[LDA] Sc2F3Br3 [R3] (remark: doubtful: it includes the strain energy of another functional's geometry): formation energy from the elements = -3.06 eV/atom
[PBE+D3(BJ)] ordered Si2Sn0.5Ge0.5C [Pm]: formation energy from the elements = 0.32 eV/atom
[PET-OMat-S (machine-learned potential)] Lu2Pd2Pb [P4/mbm]: formation energy from the elements = -0.84 eV/atom
[PBEsol] manganese vanadium aluminum boride Mn3VAl2B4 [Cm]: formation energy from the elements = -0.57 eV/atom
[PBEsol] Ge3Si6C [Cm]: formation energy from the elements = 0.20 eV/atom
[PBE] Sc3CdAg2Sn3 [Amm2] (remark: doubtful: it includes the strain energy of another functional's geometry): formation energy from the elements = -0.40 eV/atom
[LDA] InNbSe2Te2 [P2/m] (remark: doubtful: it includes the strain energy of another functional's geometry): formation energy from the elements = -0.38 eV/atom
[PBE] TiNb2CN2 [I4mm]: formation energy from the elements = -1.11 eV/atom